According to r2SCAN meta-GGA, interstitial C at the asymmetric 61.9° grain boundary (1 -5 5)/(-7 -1 1) (Σ17) in bcc Mo (site ranked 1 of 64 from the most stable by a learned potential, 0.71 solute atoms per nm²) (remark: not checked against measurements) has a ΔE$_{seg}$ (reference: solute at its most stable site in bulk Mo, negative = favourable) of -2.29 eV.

According to RPBE, O diffusion along the coincidence interface of Mo(110) with Ti-terminated TiN(111) (matched at 14:13 surface cells, rotated by 0.8°, TiN strained by 0.2% and -2.7%) (remark: the same calculation in r2SCAN missed its lab check; an idealized interface) has a solute segregation energy from the preferred site in bulk molybdenum (negative for binding) of -3.06 eV.